First-principles data

Task: estimate the PBEsol at r2SCAN's lattice result for substitutional arsenic paired with substitutional nitrogen (As_{Si}–N_{Si}) in c-Si (charge 0, C3v symmetry, local vibrational mode: the only one, 2-fold degenerate).
Answer: ω_harm (64-site cell, 1 k-point) 686 cm-1

Q: What does r²SCAN give for a substitutional tin impurity at the hafnium site paired with the nitrogen interstitial (Sn_{Hf}–Nᵢ) in m-HfO₂ (charge -1, at a 3-fold site of O, C1 symmetry, local vibrational mode: the only one, mainly a stretch of O-N) (remark: its lab check passed, but had no case like this)?
A: The harmonic vibrational wavenumber is 971 cm-1, the ν̃_harm (¹⁴N → ¹⁵N at the defect's N) is 954 cm-1 and the harmonic LVM frequency with one ¹⁶O located 1.45 Å from the defect N replaced by ¹⁸O is 949 cm-1.

Task: estimate the r2SCAN+rVV10 result for a loss peak (mostly the Ge-H stretch of GeH bonded to three Ge) in the infrared difference spectrum (after less before, reacting groups only, field normal to the surface, 20 cm-1 line width) of the step SiH2Cl2(g) → SiHCl2* + H* (at two bonded surface atoms (bare Ge and bare Ge)) on otherwise H-covered Ge(110) (1.4 nm² cell) (remark: the product may have lower forms).
Answer: ω_harm 2020 cm-1

Task: estimate the PBEsol result for the band of the antisymmetric N-H stretch of hydrogen-bonded NH2 bonded to Si (one mode per cell) at the reacting site before the step N-MoF5* + N2H4 → N-MoF4(NHNH2)* + HF (earlier: MoF6 binds at N-H and loses F as HF; one surface proton had also moved) on (0001)-oriented β-Si₃N₄ with 6.0 NH₂ and 6.0 NH surface species per nm² (lateral cell size 1.5 nm²) (remark: such values missed their lab check in r2SCAN+rVV10).
Answer: ω_harm 3474 cm-1

Q: What does PBEsol give for the band of the Si-O stretch of OH bonded to Si (mixed with the bend of OH bonded to Si; the higher in wavenumber of 2 such; one mode per cell) at the reacting site after the step O-H* + SiMe3Cl → O-SiMe3* + HCl on amorphous SiO₂ with 4.1 OH/nm² (lateral cell size 1.5 nm²) (remark: such values missed their lab check in r2SCAN+rVV10; one small patch, and a learned potential made the glass; the product may have lower forms)?
A: The ω_harm is 984 cm-1.

Task: estimate the r²SCAN result for Al on Si's site next to interstitial C in 4H-SiC (P63mc) (4H polytype, charge +1, Cs symmetry, local vibrational mode: the only one, mainly a stretch of C-C).
Answer: harmonic vibrational wavenumber 1830 cm-1, ω_harm (¹²C → ¹³C at the defect's C) 1794 cm-1 and wavenumber ν̃ in the harmonic approximation (C-13 replacing one C-12 atom 1.25 Å away from the defect's C) 1795 cm-1

Q: What does PBEsol at r2SCAN's lattice give for Ga on Si's site next to interstitial H in zinc-blende SiGe (F-43m) (an ordered alloy, charge 0, Cs symmetry, local vibrational mode: the 3rd highest of 4 found about its light atoms, mostly of atoms other than the defect's H, in a phonon gap) (remark: its lab check passed, but had no case like this)?
A: The ω_harm (64-site cell, 1 k-point) is 292 cm-1.

Q: What does PBEsol give for the band of the umbrella of GeH3 bonded to Si (2 modes per cell) at the reacting site after the step Ge2H6(g) → GeH3* + GeH3* (at the two atoms of one dimer (bare Si and bare Si)) on Si₀.₂₅Ge₀.₇₅(001)(2×1) with chemisorbed H on all spectator sites (lateral cell size 2.5 nm²) (remark: the product may have lower forms)?
A: The intensity-weighted ⟨ν̃_harm⟩ is 734 cm-1.

Task: estimate the RPBE at r2SCAN's lattice result for a substitutional carbon impurity at the oxygen site paired with a substitutional silicon impurity at the zirconium site (C_{O}–Si_{Zr}) in monoclinic ZrO₂ (charge +2, at a 3-fold site of O, C1 symmetry, local vibrational mode: the 2nd highest of 2) (remark: its lab check passed, but had no case like this).
Answer: harmonic vibrational wavenumber 851 cm-1

Q: What does PBEsol at r2SCAN's lattice give for Al on Si's site next to interstitial H in HfSiO4 (I41/amd) (charge 0, C1 symmetry, local vibrational mode: the 2nd highest of 4, a bend or wag of H across its bond to O) (remark: may lie within the host's longitudinal optical band)?
A: The harmonic vibrational wavenumber is 1135 cm-1.

Task: estimate the RPBE at r2SCAN's lattice result for a substitutional carbon impurity at the oxygen site paired with a substitutional titanium impurity at the gallium site (C_{O}–Ti_{Ga}) in monoclinic Ga₂O₃ (charge -1, at a 4-fold site of O and a 6-fold site of Ga, C1 symmetry, local vibrational mode: the only one) (remark: its lab check passed, but had no case like this).
Answer: harmonic vibrational wavenumber 932 cm-1

Q: What does HSE06 at r2SCAN's lattice give for a substitutional nitrogen impurity at the oxygen site paired with an aluminum vacancy defect (N_{O}–Vac_{Al}) in alpha-Al₂O₃ (charge +4, C1 symmetry, local vibrational mode: the highest of 3, mainly a stretch of O-N) (remark: its lab check passed, but had no case like this)?
A: The harmonic vibrational wavenumber is 1704 cm-1.

Task: estimate the r²SCAN result for a vacancy of Sn next to interstitial H in rutile SnO2 (P42/mnm) (charge -3, C1 but nearly Cs symmetry, local vibrational mode: the 2nd highest of 3 found about its light atoms, a bend or wag of H across its bond to O) (remark: further local modes may be missing).
Answer: harmonic vibrational wavenumber 1098 cm-1 and harmonic LVM frequency with one ¹⁶O located 0.98 Å from the defect H replaced by ¹⁸O 1092 cm-1

Task: estimate the RPBE at r2SCAN's lattice result for Al on Zr's site next to interstitial H in HfZrO4 (Pc) (polar orthorhombic phase, Hf and Zr in alternate (001) planes, charge -2, C1 symmetry, local vibrational mode: the highest of 3).
Answer: ω_harm (96-site cell, 1 k-point) 1494 cm-1

Task: estimate the ωB97X-D3(BJ) result for gaseous Se(SH) (name: (sulfanyl)selenium).
Answer: harm. freq. (mode 1/3, ascending) 482 cm-1, harm. freq. (mode 2/3, ascending) 884 cm-1 and harm. freq. (mode 3/3, ascending) 2700 cm-1

Q: What does ωB97X-D3(BJ) give for gaseous SnHF2⁺ (singlet, cation of: difluorohydridotin)?
A: The harm. freq. (mode 1/6, ascending) is 180 cm-1, the harm. freq. (mode 2/6, ascending) is 430 cm-1, the harm. freq. (mode 3/6, ascending) is 452 cm-1, the harm. freq. (mode 4/6, ascending) is 734 cm-1, the harm. freq. (mode 5/6, ascending) is 745 cm-1 and the harm. freq. (mode 6/6, ascending) is 2083 cm-1.

Task: estimate the HSE06 at r2SCAN's lattice result for the nitrogen interstitial (Nᵢ) in zincite (ZnO) (charge +1, Cs symmetry, local vibrational mode: the 2nd highest of 2, mostly of atoms other than the defect's N, in a phonon gap) (remark: its lab check passed, but had no case like this).
Answer: harmonic vibrational wavenumber 344 cm-1

Q: What does ωB97X-D3(BJ) give for gaseous ZrBr3⁺ (singlet, cation of: zirconium tribromide)?
A: The harm. freq. (mode 1/6, ascending) is 64 cm-1, the harm. freq. (mode 2/6, ascending) is 74 cm-1, the harm. freq. (mode 3/6, ascending) is 74 cm-1, the harm. freq. (mode 4/6, ascending) is 307 cm-1, the harm. freq. (mode 5/6, ascending) is 373 cm-1 and the harm. freq. (mode 6/6, ascending) is 373 cm-1.

Task: estimate the HSE06 at r2SCAN's lattice result for N on As's site next to a vacancy of As in zinc-blende GaAs (F-43m) (charge -1, C1 symmetry, local vibrational mode: the 2nd highest of 3).
Answer: ω_harm (64-site cell, 1 k-point) 457 cm-1

Q: What does r²SCAN give for substitutional nitrogen paired with the hydrogen interstitial (N_{C}–Hᵢ) in diamond (C) (charge 0, C3v symmetry, local vibrational mode: the 2nd highest of 2, a bend or wag of H across its bonds to C and N, 2-fold degenerate)?
A: The harmonic vibrational wavenumber is 1455 cm-1 and the wavenumber ν̃ in the harmonic approximation from the smaller displacement set of the XC functional comparison is 1457 cm-1.

Q: What does ωB97X-D3(BJ) give for gaseous SbH2Cl (name: chlorodihydridoantimony)?
A: The harm. freq. (mode 1/6, ascending) is 380 cm-1, the harm. freq. (mode 2/6, ascending) is 637 cm-1, the harm. freq. (mode 3/6, ascending) is 662 cm-1, the harm. freq. (mode 4/6, ascending) is 868 cm-1, the harm. freq. (mode 5/6, ascending) is 2011 cm-1 and the harm. freq. (mode 6/6, ascending) is 2013 cm-1.